Computed values

With r²SCAN shifted to the HSE06 gap, we obtain for Ba2Hf3O8 [C2/m] a direct-transition absorption onset at α = 1 × 10⁴ cm⁻¹ of 6.03 eV, a calculated offset of the absorption onset above the band gap of 0.33 eV, a direct-transition absorption onset at α = 10 × 10⁴ cm⁻¹ of 6.51 eV, a 589 nm absorption coefficient due to k-conserving transitions of 0.00 per μm and a η_max of an ideal 0.5 μm thick solar cell (direct transitions only) of 0.0 %. Calculations on Cs3Rb4KCl8 [R-3m] with r²SCAN+rVV10 yield a mean net atomic charge of Cs from Bader analysis of 0.84 e, a mean net atomic charge of Rb from Bader analysis of 0.85 e, a mean net atomic charge of K from Bader analysis of 0.87 e and a mean net atomic charge of Cl from Bader analysis of -0.85 e. Calculations on monoclinic Mg3BiN [C2/m, monoclinic] with r2SCAN yield a CIE 1976 lightness of 77, an a* of 0.00, a CIELAB b* of 3 and a chroma (C*ab) of 3. Calculations on Zr3GaO [Cmcm] with r2SCAN yield an O 2p electron count per atom (filled states) of 4.8 and an O 2p-band center vs. EF (occupied states) of -7.07 eV. Calculations on tetragonal Sc5NiZn4 [P4/mmm, tetragonal] with r2SCAN yield a dNN(Sc–Ni) of 2.77 Å and a dNN(Sc–Zn) of 2.87 Å. With r2SCAN, we obtain for monoclinic K3Tl2InO6 [C2/m, monoclinic] a dNN(In–O) of 2.23 Å, a dNN(Tl–O) of 2.32 Å and a dNN(K–O) of 2.69 Å. With r²SCAN+rVV10 shifted to the HSE06 gap, we obtain for triclinic C13H12AgN3S2 [P-1, triclinic] a direct-transition absorption onset at α = 1 × 10⁴ cm⁻¹ of 3.64 eV, a calculated offset of the absorption onset above the band gap of 0.17 eV, a direct-transition absorption onset at α = 10 × 10⁴ cm⁻¹ of 4.77 eV, a 589 nm absorption coefficient due to k-conserving transitions of 0.00 per μm and a η_max of an ideal 0.5 μm thick solar cell (direct transitions only) of 0.7 %. With r2SCAN, we obtain for Pt2ZrAl [P63/mmc] a Zr 4d electron count per atom (filled states) of 2.9, a Zr 4d-band center vs. EF (occupied states) of -2.78 eV, a Pt 5d electron count per atom (filled states) of 8.9, a Pt 5d-band center vs. EF (occupied states) of -3.93 eV, an Al 3p electron count per atom (filled states) of 2.4 and an Al 3p-band center vs. EF (occupied states) of -3.49 eV. With r2SCAN, we obtain for TbNiGa4 [Cmcm] a R(450 nm) of 60 %, a R(550 nm) of 59 %, a R(633 nm) of 61 % and a R(650 nm) of 61 %. Calculations on triclinic C13H13F3N2O4S [P-1, triclinic] with r²SCAN+rVV10 yield a formation energy of -0.44 eV per atom. With HSE06, we obtain for triclinic C4H6AuClN2 [P-1, triclinic] a calculated band gap of 4.42 eV. Calculations on monoclinic Cs3Sc2PuTe6 [C2/m, monoclinic] with r²SCAN+rVV10 yield a mh* (∥ b) of 0.70 m_0, a hole eff. mass (3° from a) of 1.2 m_0 and a hole effective mass at 3° from the c* axis of 9.6 m_0. Calculations on La2Cu3AuAl4 [P-4m2] with r2SCAN yield a shear modulus of 40.2 GPa, a tensile modulus of 105 GPa, a Poisson's ratio σ of 0.31, a volumetric mass density of 6.69 g/cm3, a bulk modulus −V(∂P/∂V) of 91.4 GPa and a universal elastic anisotropy index of 0.55. With r²SCAN+rVV10, we obtain for orthorhombic Cs2CuI3Br [Immm, orthorhombic] a formation energy of -1.13 eV per atom. Calculations on TaCo2Rh [P4/mmm] with r2SCAN yield a calculated band gap of 0.00 eV. Calculations on orthorhombic La6In5Ga [Cmmm, orthorhombic] with r2SCAN yield a mean La Bader volume of 26.2 Å3, a mean In Bader volume of 35.0 Å3 and a mean Ga Bader volume of 31.7 Å3. Calculations on tetragonal Y3CrPd12 [P4/mmm, tetragonal] with r2SCAN yield an Y 4d PDOS at EF (states/eV/Y atom) of 0.29, a Cr 3d PDOS at EF (states/eV/Cr atom) of 1.38 and a Pd 4d PDOS at EF (states/eV/Pd atom) of 0.45. Calculations on trigonal Ba3Cu2Cd2Sb4 [P-3m1, trigonal] with r²SCAN+rVV10 yield a convex hull distance ΔE_hull of 31 meV atom⁻¹, a cohesive energy of 3.37 eV per atom, a volumetric mass density of 6.26 g/cm3 and a formation energy E_f calculated with spin–orbit coupling (SOC) of -0.759 eV per atom. With r2SCAN, we obtain for AgGa5Al6 [C2/m] an Im ε_inter at ħω = 3 eV of 7.1 and an Im ε_inter at ħω = 5 eV of 1.5. Calculations on triclinic HgAlBr4 [P-1, triclinic] with r²SCAN+rVV10 yield an n-type DOS effective mass of 1.2 m_0, an effective conduction band density of states (300 K) of 3.5e+19 cm^-3, an energy separation to the next conduction band of 2.26 eV, a hole eff. mass of 3.0 m_0, a valence-band density-of-states effective mass of 7.1 m_0 and a VB effective density of states at 300 K of 4.7e+20 cm^-3. Calculations on BaAgP3O9 [P212121] with r2SCAN yield a compression modulus of 40 GPa. With r²SCAN+rVV10 shifted to the HSE06 gap, we obtain for (C6H8N2)(C6I2F4) [P-1] a n at 589 nm along the indicatrix axis 36° from the crystallographic c axis of 1.66, a principal refractive index at 589 nm (29° from b) of 1.82 and a refractive index n at 47° from [100] (λ = 589 nm) of 2.10. Calculations on rhombohedral FeSnF6·6H2O [R-3, rhombohedral] with r²SCAN+U+rVV10 yield an EFG tensor eigenvalue Vzz for Fe of -20.7 ×10²¹ V/m², a η of the EFG at Fe of 0.00, an EFG tensor eigenvalue Vzz for Sn of -0.41 ×10²¹ V/m², a η of the EFG at Sn of 0.00, an EFG tensor eigenvalue Vzz for O of -14.7 ×10²¹ V/m² and a η of the EFG at O of 0.67. With r²SCAN+U, we obtain for monoclinic Li4MnPdO6 [C2, monoclinic] an opposite-spin valence band edge below the VBM of 0.04 eV and an E_CBM(opposite spin) − E_CBM of 0.16 eV.